Compound	Space group	Method	Calculated band gap with spin-orbit coupling [eV]
ZrNiIrGa	I-4m2	DFT-r2SCAN	0.00